Simulation summary

HgZnTe2 (space group R3m), +3.6% biaxial strain in the (11-20) plane; DFT (PBE) (remark: without LO-TO splitting); highest zone-center phonon: 148 cm⁻¹